Computed values

Compound; Symmetry; Method; Result
C15H11Cl2NO2; P-1; r2SCAN+rVV10; volume 10.5 Å³/atom
monoclinic ZrGeF6; No. 13; r2SCAN+rVV10; "energy above hull 18 meV/atom; cohesive energy 5.29 eV/atom; density 4.43 g/cm³"